First-principles data

Compound	Case	Theory	Remark	Result
bare hexagonal La2O3(0001)	O atom (bonded to H and C, and to La of the surface; donating an H bond to O) of intact adsorbed hexafluoroacetylacetone (enol), coverage 0.83 per nm²	PBEsol ΔSCF on r2SCAN+rVV10 geometries	its lab check passed, but had no case like this; the substrate's O line converged slowly; a little less sure, as it converged slowly	oxygen 1s core-electron binding energy shift (ΔCEBE) from the same level in the substrate 3.89 eV
HfO2 on In2O3 (both amorphous)	O atom (bonded to 4 In at 2.08 to 2.31 Å; 2.1 Å from the defect's centre; 3.2 Å into the amorphous In2O3 from the interface) at an O vacancy (charge +2; 1.3 Å into the amorphous In2O3 from the interface) in a stack	r2SCAN ΔSCF on HSE06 geometries	atoms' shifts narrowly missed their lab check; one small model of the interface; includes a wider rearrangement of the stack	E_B − ⟨E_B⟩ for O 1s (average taken inside the amorphous In2O3 without the defect) 0.24 eV
amorphous Al2O3 with 7.2 OH groups/nm²	O atom (bonded to C and Hf; O-C 1.41 Å, O-Hf 1.99 Å; one of 2 alike) of intact adsorbed Hf(OiPr)4, θ = 0.45 nm⁻²	HSE06 ΔSCF on r2SCAN+rVV10 geometries	not checked against measurements; one small patch, and a learned potential made the glass; the surface is metastable, as it has a lower form	core-level O 1s binding-energy shift (relative to O bonded to C and Hf in gaseous Hf(OiPr)4) -1.15 eV
amorphous In-Zn oxide (In:Zn = 2:1)	O atom (neighbours Zn at 2.05 Å (which has 4 O), In at 2.10 Å (5 O), In at 2.22 Å (7 O), In at 2.24 Å (5 O); 3.9 Å from the defect) at an O vacancy holding one H (charge +1; as H on metal; the missing O was bonded to 4 In and 1 Zn; nearest metals Zn at 2.1 Å, In at 2.3 Å, In at 2.3 Å, In at 2.5 Å and In at 2.7 Å)	r2SCAN ΔSCF	not checked against measurements; a learned potential made the glass; without the cell's charged background, about 0.2 eV higher per unit of positive charge	XPS chemical shift ΔE_b of the O 1s level relative to its mean in the defect-free film 0.46 eV
argutite (GeO2)	platinum on the germanium site, charge 0, atom: O with 2 Ge at 1.86 to 1.89 Å and 1 Pt at 1.98 Å, 2.0 Å from the defect	PBEsol ΔSCF on r2SCAN geometries	such values missed their lab check	O 1s XPS chemical shift relative to the defect-free host 0.05 eV
HfO2 on Al2O3 (both amorphous)	O atom (bonded to 2 Al at 1.85 to 2.04 Å and 1 Hf at 2.19 Å; 2.3 Å from the defect's centre; 1.2 Å into the amorphous Al2O3 from the interface) at an O vacancy (charge +2; 0.5 Å into the amorphous Al2O3 from the interface) in a stack	r2SCAN ΔSCF on HSE06 geometries	atoms' shifts narrowly missed their lab check; one small model of the interface; includes a wider rearrangement of the stack	E_B − ⟨E_B⟩ for O 1s (average taken inside the amorphous Al2O3 without the defect) 0.99 eV
amorphous Al2O3 on amorphous In3GaZn2O8	O atom (bonded to 3 Al at 1.79 to 1.82 Å; 5.3 Å into the amorphous Al2O3 from the interface) in a stack	HSE06 ΔSCF	atoms' shifts narrowly missed their lab check; one small model of the interface	O 1s core-level shift with respect to the mean binding energy in the a-Al2O3 interior 0.04 eV
SiO2 on Si0.75Ge0.25(001) strained to Si	O atom (bonded to 2 Si at 1.62 to 1.65 Å with an angle of 135°; 3.3 Å from the defect's centre; 1.1 Å into the amorphous SiO2 from the interface) at a Si vacancy (charge 0; 2.0 Å into the Si0.75Ge0.25 from the interface) in a stack	r2SCAN ΔSCF on HSE06 geometries	atoms' shifts narrowly missed their lab check; one small model of the interface; the alloy is an ordered stand-in; atoms move off their sites	E_B − ⟨E_B⟩ for O 1s (average taken inside the amorphous SiO2 without the defect) -0.74 eV
a-In-Zn-O (cation ratio In:Zn = 1:3)	O atom (neighbours Zn at 1.90 Å (which has 4 O), Zn at 1.91 Å (4 O), Zn at 1.96 Å (4 O), In at 2.17 Å (6 O)), quenched sample no. 5, free of defects	r2SCAN ΔSCF	not checked against measurements; a learned potential made the glass	XPS chemical shift ΔE_b of the O 1s level relative to its mean in the defect-free film 0.51 eV
HfO2/SiO2 gate stack on Si0.75Ge0.25(001) biaxially strained to Si	O atom (bonded to 2 Si at 1.65 to 1.66 Å with an angle of 142°; 2.1 Å from the defect's centre; 0.1 Å into the Si0.75Ge0.25 from the Si0.75Ge0.25/SiO2 interface at the channel's upper face) at a Si dangling bond (backed by one Ge, one O and one Si) with added F (charge 0; 0.2 Å into the Si0.75Ge0.25 from the Si0.75Ge0.25/SiO2 interface at the channel's upper face) in a stack	HSE06 ΔSCF	atoms' shifts narrowly missed their lab check; one small model of the interface; the alloy is an ordered stand-in; includes this model's interface dipole	O 1s core-electron binding energy (CEBE) minus its mean inside the amorphous SiO2 on the channel's top face without the defect -0.84 eV
a-Ga-Zn-O (cation ratio Ga:Zn = 1:5)	O atom (neighbours Zn at 1.95 Å (which has 4 O), Zn at 1.97 Å (4 O), Zn at 1.98 Å (4 O), Zn at 1.99 Å (4 O)), quenched sample no. 4, free of defects	r2SCAN ΔSCF	not checked against measurements; a learned potential made the glass	XPS chemical shift ΔE_b of the O 1s level relative to its mean in the defect-free film -0.05 eV
a-Ga-Zn-O (cation ratio Ga:Zn = 1:1)	O atom (neighbours Ga at 1.83 Å (which has 4 O), Ga at 1.84 Å (4 O), Zn at 2.08 Å (4 O); 2.72 Å from the defect) at interstitial H (charge -1; as H on metal; nearest metals Zn at 1.7 Å, Zn at 1.8 Å, Ga at 3.0 Å, Ga at 3.1 Å and Ga at 3.1 Å)	HSE06 ΔSCF on r2SCAN geometries	not checked against measurements; a learned potential made the glass; usually not the lowest form at this charge; without the cell's charged background, about 0.2 eV higher per unit of positive charge	XPS chemical shift ΔE_b of the O 1s level relative to its mean in the defect-free film -0.62 eV